Calculated properties

CsAlW2O8 in R-3m
functional: r²SCAN
self-trapped electron level depth: 2.97 eV
self-trapping energy of the electron polaron: 1.21 eV
W-centered electron polaron level depth: 2.97 eV

Zn8B12O25 in Amm2
functional: r2SCAN+rVV10
self-trapped electron level depth: 1.78 eV
self-trapping energy of the electron polaron: 0.74 eV
Zn-centered electron polaron level depth: 1.78 eV

RbAlTiO4 in P-1
functional: r2SCAN+rVV10
self-trapped electron level depth: 1.62 eV
self-trapping energy of the electron polaron: 0.64 eV
Ti-centered electron polaron level depth: 1.62 eV

Ti(NO3)4 in P21/c
functional: r2SCAN+rVV10
self-trapped electron level depth: 0.66 eV
self-trapping energy of the electron polaron: 0.31 eV

KLaNb4O12 in Pmc21
functional: r²SCAN
self-trapped electron level depth: 0.71 eV
self-trapping energy of the electron polaron: 0.23 eV

Rb2CaHgF6 in P21/m
functional: r²SCAN
self-trapped electron level depth: 2.50 eV
self-trapping energy of the electron polaron: 0.84 eV
electron self-trapping energy at a metal or metalloid site: 0.84 eV

Ba2V2Te2O11 in P21/m
functional: r²SCAN
self-trapped electron level depth: 2.50 eV
self-trapping energy of the electron polaron: 1.27 eV

Sc6WO12 in R-3
functional: r²SCAN
self-trapped electron level depth: 1.72 eV
self-trapping energy of the electron polaron: 0.81 eV
electron self-trapping energy at a metal or metalloid site: 0.81 eV

KVO3·H2O in Pna21
functional: r²SCAN
self-trapped electron level depth: 1.46 eV
self-trapping energy of the electron polaron: 0.63 eV
V-centered electron polaron level depth: 1.46 eV

Bi3NbO7 in C2221
functional: r²SCAN
self-trapped electron level depth: 0.49 eV
self-trapping energy of the electron polaron: 0.11 eV
electron self-trapping energy at a metal or metalloid site: 0.11 eV

YBiSc2(BO3)4 in P-1
functional: r²SCAN
self-trapped electron level depth: 2.42 eV
self-trapping energy of the electron polaron: 0.81 eV
electron self-trapping energy at a metal or metalloid site: 0.81 eV

MgWO4·H2O in P-1
functional: r²SCAN
self-trapped electron level depth: 2.42 eV
self-trapping energy of the electron polaron: 1.09 eV
W-centered electron polaron level depth: 2.42 eV

TaNbO5 in Cc
functional: r2SCAN+rVV10
self-trapped electron level depth: 0.76 eV
self-trapping energy of the electron polaron: 0.27 eV

Rb2PaTaO6 in P63/mmc
functional: r²SCAN
self-trapped electron level depth: 1.77 eV
self-trapping energy of the electron polaron: 0.87 eV
electron self-trapping energy at a metal or metalloid site: 0.87 eV

Y2MoO6 in C2/c
functional: r²SCAN
self-trapped electron level depth: 1.67 eV
self-trapping energy of the electron polaron: 0.76 eV
electron self-trapping energy at a metal or metalloid site: 0.76 eV

LiSrBiMoO6 in R3
functional: r²SCAN
self-trapped electron level depth: 1.52 eV
self-trapping energy of the electron polaron: 0.77 eV
electron self-trapping energy at a metal or metalloid site: 0.77 eV

LuBi3O6 in R-3
functional: r²SCAN
self-trapped electron level depth: 1.93 eV
self-trapping energy of the electron polaron: 0.48 eV
electron self-trapping energy at a metal or metalloid site: 0.48 eV

RbReO3S in P21/c
functional: r²SCAN
self-trapped electron level depth: 1.36 eV
self-trapping energy of the electron polaron: 0.54 eV